Calculated properties

* Hf2P in P-62m, +3% biaxial strain in the (0001) plane, other dimensions held: DFT (r2SCAN) average nearest-neighbor distance ⟨dNN⟩ 2.731 Å, shortest bond length from P to its first coordination sphere 2.612 Å, distance from P to its farthest first-shell neighbor 2.976 Å
* Mo2As2O in R-3m, +3% uniaxial strain along [0001], other dimensions held: DFT (r2SCAN) average nearest-neighbor distance ⟨dNN⟩ 2.117 Å
* cubic ruthenium ditelluride: DFT-PBEsol average nearest-neighbor distance ⟨dNN⟩ 2.647 Å, unit-cell parameter a 6.400 Å, average nearest-neighbor distance at the 4-coordinate Te site 2.696 Å [lab value: a = 6.36 Å (C2 (pyrite type))]
* InAlSb2 in P-4m2, +2% biaxial strain in the (110) plane, other dimensions held: DFT-PBEsol average nearest-neighbor distance ⟨dNN⟩ 2.753 Å, shortest bond length from In to its first coordination sphere 2.841 Å, distance from In to its farthest first-shell neighbor 2.841 Å
* NiZnGa₄ in C2/m, -2.25% (001) biaxial strain, out-of-plane dimension fixed: DFT-PBEsol average nearest-neighbor distance ⟨dNN⟩ 2.409 Å, shortest bond length from Zn to its first coordination sphere 2.510 Å, distance from Zn to its farthest first-shell neighbor 2.632 Å
* W₂S₃Se in P3m1, uniaxial ε_[11-20] = +3%, ε⊥ = 0: PBE+D3(BJ) average nearest-neighbor distance ⟨dNN⟩ 2.427 Å, shortest bond length from S to its first coordination sphere 2.404 Å, distance from S to its farthest first-shell neighbor 2.432 Å
* FePt (iron platinum) in Imm2, [100]–[010] shear strain: +5.4%: DFT-PBEsol average nearest-neighbor distance ⟨dNN⟩ 2.598 Å, shortest bond length from Pt to its first coordination sphere 2.598 Å, distance from Pt to its farthest first-shell neighbor 2.773 Å
* TiHf₂S₆, freestanding sheet: DFT-PBEsol average nearest-neighbor distance ⟨dNN⟩ 2.463 Å, thickness t measured between outermost atomic centres 2.943 Å, unit-cell parameter a 3.522 Å, unit-cell edge length b 18.27 Å, average nearest-neighbor distance at the 6-coordinate Hf site 2.516 Å
* FeSn2 in Fmmm, +2% uniaxial strain along [001], other dimensions held: DFT-PBE average nearest-neighbor distance ⟨dNN⟩ 2.778 Å, shortest bond length from Sn to its first coordination sphere 2.807 Å, distance from Sn to its farthest first-shell neighbor 3.480 Å
* TaTi₅C₄Si₂ in P-3m1, [1-100]–[11-20] shear strain: +6.75%: DFT (LDA) average nearest-neighbor distance ⟨dNN⟩ 2.158 Å, shortest bond length from Ta to its first coordination sphere 2.171 Å, distance from Ta to its farthest first-shell neighbor 2.223 Å
* TiReS4 in P-6m2, on the lattice of WReS4: rev-vdW-DF2 average nearest-neighbor distance ⟨dNN⟩ 2.400 Å, average nearest-neighbor distance at the 6-coordinate Ti site 2.401 Å
* IrNi₃Ge₂Si₂ in Pm, +4.5% (100) biaxial strain, out-of-plane dimension fixed: DFT-PBEsol average nearest-neighbor distance ⟨dNN⟩ 2.380 Å, shortest bond length from Ge to its first coordination sphere 2.408 Å, distance from Ge to its farthest first-shell neighbor 2.905 Å
* MnFe2Pd in Pmmm, on the lattice of MnFe2Ni: DFT-PBE (remark: doubtful) average nearest-neighbor distance ⟨dNN⟩ 2.413 Å, average nearest-neighbor distance at the 12-coordinate Pd site 2.545 Å
* Al₁₂As₉SbP₂ in Pm, +2.4% (010) biaxial strain, out-of-plane dimension fixed: DFT-PBE average nearest-neighbor distance ⟨dNN⟩ 2.490 Å, shortest bond length from P to its first coordination sphere 2.447 Å, distance from P to its farthest first-shell neighbor 2.458 Å
* Rb₂Sn₂O₅ in P4/mmm, uniaxial ε_[100] = +2.4%, ε⊥ = 0: DFT-PBE average nearest-neighbor distance ⟨dNN⟩ 2.253 Å, shortest bond length from Sn to its first coordination sphere 2.025 Å, distance from Sn to its farthest first-shell neighbor 2.097 Å
* Sn₅Ge₇Si₄ in P3m1, [1-100]–[11-20] shear strain: +3%: DFT-PBEsol average nearest-neighbor distance ⟨dNN⟩ 2.492 Å, shortest bond length from Si to its first coordination sphere 2.406 Å, distance from Si to its farthest first-shell neighbor 2.612 Å
* MoReS₄, freestanding sheet: DFT-PBE average nearest-neighbor distance ⟨dNN⟩ 2.395 Å, thickness t measured between outermost atomic centres 3.271 Å, unit-cell parameter a 3.139 Å, unit-cell edge length b 5.560 Å, average nearest-neighbor distance at the 3-coordinate S site 2.414 Å
* InSbPAs in Pmm2, at the lattice parameters of InGaPAs: DFT-PBEsol average nearest-neighbor distance ⟨dNN⟩ 2.455 Å, average nearest-neighbor distance at the 4-coordinate Sb site 2.532 Å
* Co₂P (dicobalt phosphide) in Fm-3m, at the lattice parameters of Ir₂P: DFT-PBE average nearest-neighbor distance ⟨dNN⟩ 2.420 Å, average nearest-neighbor distance at the 4-coordinate Co site 2.420 Å
* MnFe₂Pt₄Ni₅ in Pmmm, uniaxial ε_[100] = +2%, ε⊥ = 0: DFT-PBEsol average nearest-neighbor distance ⟨dNN⟩ 2.573 Å, shortest bond length from Mn to its first coordination sphere 2.604 Å, distance from Mn to its farthest first-shell neighbor 2.622 Å
* Hf₄TiN₅ in C2/m, [010]–[001] shear strain: +1.5%: DFT-PBEsol average nearest-neighbor distance ⟨dNN⟩ 2.192 Å, shortest bond length from Hf to its first coordination sphere 2.184 Å, distance from Hf to its farthest first-shell neighbor 2.276 Å
* LuZr in Cm, uniaxial ε_[010] = -2.4%, ε⊥ = 0: DFT-PBEsol average nearest-neighbor distance ⟨dNN⟩ 3.144 Å, shortest bond length from Zr to its first coordination sphere 3.119 Å, distance from Zr to its farthest first-shell neighbor 3.355 Å
* AlBAs₂ in C2/m, at the lattice parameters of AlBSb₂: rev-vdW-DF2 average nearest-neighbor distance ⟨dNN⟩ 2.173 Å, average distance from the As site to its first coordination shell 2.157 Å
* WTaS₂Se₂ in P-6m2, [11-20]–[0001] shear strain: +1.12%: PBE+D3(BJ) average nearest-neighbor distance ⟨dNN⟩ 2.501 Å, shortest bond length from S to its first coordination sphere 2.436 Å, distance from S to its farthest first-shell neighbor 2.437 Å